First-principles data

| Crystal | System | Theory | Remark | Calculated mean energy of the lowest Sn p level in the gap (above the valence band edge) [eV] | Calculated bottom of the lowest Sn p level in the gap (above the valence band edge) [eV] | Calculated top of the lowest Sn p level in the gap (above the valence band edge) [eV] | Filling of the lowest Sn p level in the gap [%] | Share on Sn of the lowest Sn p level in the gap [%] |
|---|---|---|---|---|---|---|---|---|
| cubic SiC (3C, F-43m) with 3.12% of the carbon atoms replaced by tin (1.5×10²¹ cm⁻³) | periodic array of neutral dopants, at the undoped r2SCAN lattice, no spin-orbit coupling | HSE06 on r2SCAN geometries | not checked against measurements; the valence band edge is ill-defined | 0.370 | 0.37 | 0.37 | 100 | 37 |
| 4H-SiC (P63mc) with Sn on 6.25% of the C sites (3.0×10²¹ cm⁻³) | periodic array of neutral dopants, site beside 4 Si (hexagonal), at the undoped r2SCAN lattice, site symmetry 3m, no spin-orbit coupling | r2SCAN meta-GGA | not checked against measurements; another form is close in energy, and other methods may prefer it; the doped cell is a semimetal | 1.35 | 0.72 | 2.01 | 100 | 36 |